formula  space group  system  functional  remark  result
Al6Ge5  R-3c  neutral Ge vacancy, site 18e at 0.35 0 0.25, Ge-rich  DFT (r2SCAN)  -  E_form 2.08 eV
SnGa2MgAs4  I-42m  (101) surface, top layer Sn, then As, from the bulk band edges  r²SCAN+rVV10  -  E_vac − E_CBM 4.31 eV
Pb3Ca  Pm-3m  (110) surface, top layer CaPb, then 2 Pb and, on the other side, top layer 2 Pb, then CaPb  DFT (r2SCAN)  -  mean surface energy γ 0.54 J m-2; tensile surface stress averaged over both faces and all in-plane directions 0.8 N/m
AuMgCa4  F-43m  (110) surface, top layer Mg, then 5 Ca and, on the other side, top layer Ca6Mg2Au2, then Mg  DFT (r2SCAN)  -  mean surface energy γ 0.65 J m-2; tensile surface stress averaged over both faces and all in-plane directions 0.1 N/m
TiAgF6  P-1  (01-1) surface, top layer F, then 2 F  DFT (r2SCAN)  -  displacement of surface fluorine atoms away from the middle of the slab -0.04 Å
half-Heusler BiCoZr  -  vacant Zr site, in the growth that favours it most  r²SCAN with HSE06 band edges  further charges may be stable  ΔHf (EF = E_VBM + Eg/2) 1.88 eV
1T-hafnium disulfide  -  interstitial Hf, in the growth that favours it most  r²SCAN+rVV10 with HSE06 band edges  further charges may be stable  E_form at the VBM (q = +4) -6.11 eV; E_form at the VBM (q = +3) -4.39 eV
AlGa3P4  I-42m  vacant P site  r²SCAN with HSE06 band edges  further charges may be stable  0–0 transition energy for hole capture starting from charge state 0 1.29 eV; structural relaxation energy after a defect of charge 0 captures a hole 0.43 eV; average phonon energy for hole capture in charge state 0 22 meV; Huang–Rhys factor S (lower bound, hole capture, q = 0) 19.2; classical nonradiative hole-trapping barrier (defect charge 0 before capture) 0.44 eV; peak emission energy Eem for hole capture at charge 0 (if radiative) 0.87 eV